Calculated properties

compound; symmetry; case; theory; remark; result; measured
Mg₂PtSn; P6₃/mmc; -; r2SCAN+SOC; -; theoretical bandgap 0.00 eV; -
Ge₃Te₄; C2/m; (001)-oriented surface, thickness t = 12.4 Å; r²SCAN; -; "average nearest-neighbour interatomic distance 2.797 Å; extent of the slab's atomic coordinates along the surface normal 10.14 Å; shortest interatomic contact 2.688 Å"; -
alpha-V₂O₅; -; Se_O center (1-fold site), 1 out of 20; HSE06; -; "theoretical maximum bandgap in the neighbourhood of the Fermi energy 2.004 eV; theoretical ε(lowest unoccupied) − ε(highest occupied) 2.004 eV"; undoped V2O5 (Pmmn): band gap = 2.23 eV
TaRuGe; P6̄m2; -; PET-OMAD-S (machine-learned potential); without LO-TO splitting; maximum zone-center phonon frequency (no LO-TO splitting) 270 cm-1; -
Nb₁₃Au₃; Pmmm; Au_Nb⁰ center (site 3 of 6), supercell size: 32 atoms, chemical potential limit: Nb-rich; r2SCAN+rVV10; -; formation enthalpy 0.79 eV; -
YPd₈Cu₄; C2/m; V_Pd⁰ center (14-fold site), 26-atom cell, chemical potentials of the pure elements; r2SCAN-L; doubtful: it includes the strain energy of another functional's geometry; formation enthalpy 1.27 eV; -
HfNbWC₃; P3m1; (112̄0)-oriented surface, thickness t = 6.3 Å; r2SCAN+D3(BJ); -; surface formation energy 3.50 J/m2; -
Ga2S2Se; I41md; -; HSE06; -; atomic volume 25.2 Å³/atom; -